Calculated properties

Compound; Symmetry; Method; Average distance d_avg from Nb to the 11 nearest atoms [angstrom]
Zr2NbTi3Ge2Si; Amm2; r2SCAN meta-GGA; 2.938